Calculated properties

With MACE-MPA-0 (machine-learned potential), we obtain for Na2Nb2Se3O (P3m1) an elastic constant C44 of 18.01 GPa and a Hill-averaged Poisson ratio of 0.300. With MACE-MPA-0 (machine-learned potential), we obtain for the indium lead antimonide InPbSb (P63mc, #186) an elastic constant C44 of 17.29 GPa, a Hill-averaged Poisson ratio of 0.296, a longitudinal acoustic velocity (polycrystalline average) of 2.257 km/s, an isotropic aggregate VS of 1.214 km/s and a Debye temperature ΘD from the average sound velocity of 126.1 K. Calculations on RbScSSe (R3m, #160) (using the KScSSe cell parameters) with SevenNet-l3i5 (machine-learned potential) yield an elastic constant C44 of 35.59 GPa, a Hill-averaged Poisson ratio of 0.286, a longitudinal acoustic velocity (polycrystalline average) of 4.861 km/s, an isotropic aggregate VS of 2.661 km/s and a Debye temperature ΘD from the average sound velocity of 303.3 K. With PET-OMAD-S (machine-learned potential), we obtain for the Cu-Zn-Ga compound Cu6ZnGa (P-6m2, #187) an elastic constant C44 of 43.57 GPa, a Hill-averaged Poisson ratio of 0.338, a longitudinal acoustic velocity (polycrystalline average) of 4.750 km/s, an isotropic aggregate VS of 2.348 km/s and a Debye temperature ΘD from the average sound velocity of 343.8 K. With PET-OMat-S (machine-learned potential), we obtain for Ti2MnRh2CoAl2 (P-4m2, #115) an elastic constant C44 of 96.49 GPa, a Hill-averaged Poisson ratio of 0.283, a longitudinal acoustic velocity (polycrystalline average) of 6.435 km/s, an isotropic aggregate VS of 3.540 km/s and a Debye temperature ΘD from the average sound velocity of 494.6 K. Calculations on La3Ag3Si2Ge (P-62m, #189) (using the Gd3Ag3Si2Ge cell parameters) with PET-OMat-S (machine-learned potential) yield an elastic constant C44 of 68.84 GPa, a Hill-averaged Poisson ratio of 0.325, a longitudinal acoustic velocity (polycrystalline average) of 4.537 km/s, an isotropic aggregate VS of 2.311 km/s and a Debye temperature ΘD from the average sound velocity of 279.1 K. Calculations on MgNa2SnSe4 (I-4) with PET-OMat-S (machine-learned potential) (remark: doubtful: it relaxed to a cell whose proportions differ from the given one's by over 8%) yield an elastic constant C44 of 12.74 GPa, a Hill-averaged Poisson ratio of 0.346, a longitudinal acoustic velocity (polycrystalline average) of 3.237 km/s, an isotropic aggregate VS of 1.569 km/s and a Debye temperature ΘD from the average sound velocity of 167.4 K. Calculations on Hf3PdNi2 (P4/mmm) with MACE-MPA-0 (machine-learned potential) yield an elastic constant C44 of 41.59 GPa, a Hill-averaged Poisson ratio of 0.380, a longitudinal acoustic velocity (polycrystalline average) of 3.885 km/s, an isotropic aggregate VS of 1.708 km/s and a Debye temperature ΘD from the average sound velocity of 223.7 K. With r2SCAN meta-GGA, we obtain for the nickel germanide NiGe2 (Fm-3m, #225) an elastic constant C44 of 38.66 GPa, a Hill-averaged Poisson ratio of 0.365, a longitudinal acoustic velocity (polycrystalline average) of 4.821 km/s, an isotropic aggregate VS of 2.222 km/s and a Debye temperature ΘD from the average sound velocity of 300.3 K. With MACE-MPA-0 (machine-learned potential), we obtain for Al2GeS (I-42d, #122) an elastic constant C44 of 30.87 GPa, a Hill-averaged Poisson ratio of 0.349, a longitudinal acoustic velocity (polycrystalline average) of 5.882 km/s, an isotropic aggregate VS of 2.829 km/s and a Debye temperature ΘD from the average sound velocity of 336.3 K. With MACE-MPA-0 (machine-learned potential), we obtain for the Y-Pt-Pd compound Y2PtPd3 (R-3m, #166) an elastic constant C44 of 44.59 GPa, a Hill-averaged Poisson ratio of 0.333, a longitudinal acoustic velocity (polycrystalline average) of 4.377 km/s, an isotropic aggregate VS of 2.188 km/s and a Debye temperature ΘD from the average sound velocity of 272.8 K. With PET-OMAD-S (machine-learned potential), we obtain for Zn2GeTe4 (I-42m, #121) an elastic constant C44 of 26.33 GPa, a Hill-averaged Poisson ratio of 0.247, a longitudinal acoustic velocity (polycrystalline average) of 3.084 km/s, an isotropic aggregate VS of 1.787 km/s and a Debye temperature ΘD from the average sound velocity of 190.8 K. Calculations on AgCuCdSiS4 (I-4, #82) with MACE-MPA-0 (machine-learned potential) yield an elastic constant C44 of 25.33 GPa, a Hill-averaged Poisson ratio of 0.353, a longitudinal acoustic velocity (polycrystalline average) of 4.489 km/s, an isotropic aggregate VS of 2.141 km/s and a Debye temperature ΘD from the average sound velocity of 259.1 K. With MACE-MPA-0 (machine-learned potential), we obtain for Ti2Co4InAl (P4/mmm) an elastic constant C44 of 86.21 GPa, a Hill-averaged Poisson ratio of 0.302, a longitudinal acoustic velocity (polycrystalline average) of 5.843 km/s, an isotropic aggregate VS of 3.112 km/s and a Debye temperature ΘD from the average sound velocity of 438.4 K. With MACE-MPA-0 (machine-learned potential), we obtain for Sr3AsClBr2 (P4/mmm, #123) an elastic constant C44 of 12.82 GPa, a Hill-averaged Poisson ratio of 0.231, a longitudinal acoustic velocity (polycrystalline average) of 3.935 km/s, an isotropic aggregate VS of 2.326 km/s and a Debye temperature ΘD from the average sound velocity of 235.0 K. Calculations on wurtzite HgTe with WC yield an elastic constant C44 of 11.21 GPa, a Hill-averaged Poisson ratio of 0.354, a longitudinal acoustic velocity (polycrystalline average) of 2.749 km/s, an isotropic aggregate VS of 1.307 km/s and a Debye temperature ΘD from the average sound velocity of 134.2 K. Experiment gives HgTe (F-43m) a Poisson's ratio of 0.35 (290 K, Hill average from single-crystal stiffnesses) and a longitudinal speed of sound of 2.76 km/s (298 K). Experiment gives HgTe (zincblende, F-43m) a Debye temperature of 143 K (T → 0 limit, from elastic constants, ultrasonic pulse superposition). With SevenNet-0 (machine-learned potential), we obtain for Ge3Si2C (P3m1) (remark: doubtful: it relaxed to a cell whose proportions differ from the given one's by over 8%) an elastic constant C44 of 28.48 GPa, a Hill-averaged Poisson ratio of 0.365, an empirical-model Hv of 3.962 GPa, a longitudinal acoustic velocity (polycrystalline average) of 5.225 km/s, an isotropic aggregate VS of 2.407 km/s and a Debye temperature ΘD from the average sound velocity of 311.1 K. Calculations on BaTaP2 (R-3m) with PET-OMat-S (machine-learned potential) yield an elastic constant C44 of 71.68 GPa, a Hill-averaged Poisson ratio of 0.247, a longitudinal acoustic velocity (polycrystalline average) of 4.658 km/s, an isotropic aggregate VS of 2.699 km/s and a Debye temperature ΘD from the average sound velocity of 315.4 K. Calculations on the Ag-Cu-Al compound AgCu3Al6 (P3m1, #156) with SevenNet-0 (machine-learned potential) yield an elastic constant C44 of 17.90 GPa, a Hill-averaged Poisson ratio of 0.444, a longitudinal acoustic velocity (polycrystalline average) of 4.838 km/s, an isotropic aggregate VS of 1.530 km/s and a Debye temperature ΘD from the average sound velocity of 206.9 K. With PET-OMat-S (machine-learned potential), we obtain for the palladium silver antimonide Pd2AgSb (P4/mmm, #123) (remark: doubtful: it relaxed to a cell whose proportions differ from the given one's by over 8%) an elastic constant C44 of 38.96 GPa, a Hill-averaged Poisson ratio of 0.406, a longitudinal acoustic velocity (polycrystalline average) of 3.768 km/s, an isotropic aggregate VS of 1.496 km/s and a Debye temperature ΘD from the average sound velocity of 194.1 K. With CHGNet 0.3.0+D3(BJ) (machine-learned potential), we obtain for Sr3Al3Si2SbO14 (P321) an elastic constant C44 of 46.34 GPa, a Hill-averaged Poisson ratio of 0.320, a longitudinal acoustic velocity (polycrystalline average) of 6.078 km/s, an isotropic aggregate VS of 3.129 km/s and a Debye temperature ΘD from the average sound velocity of 446.1 K. Calculations on Al6P3AsSb2 (P3m1, #156) (using the Ga6P3AsSb2 cell parameters) with GGA-PBEsol yield an elastic constant C44 of 31.78 GPa, a Hill-averaged Poisson ratio of 0.285, a longitudinal acoustic velocity (polycrystalline average) of 6.032 km/s, an isotropic aggregate VS of 3.304 km/s and a Debye temperature ΘD from the average sound velocity of 384.3 K. Calculations on ordered Cd0.25Hg0.75S (R3m, #160) with vdW-DF2 yield an elastic constant C44 of 10.37 GPa, a Hill-averaged Poisson ratio of 0.368, a longitudinal acoustic velocity (polycrystalline average) of 3.104 km/s, an isotropic aggregate VS of 1.417 km/s and a Debye temperature ΘD from the average sound velocity of 154.3 K. With PET-OMat-S (machine-learned potential), we obtain for LiPtPd2 (P4/mmm) an elastic constant C44 of 73.52 GPa, a Hill-averaged Poisson ratio of 0.357, a longitudinal acoustic velocity (polycrystalline average) of 4.235 km/s, an isotropic aggregate VS of 1.999 km/s and a Debye temperature ΘD from the average sound velocity of 274.5 K.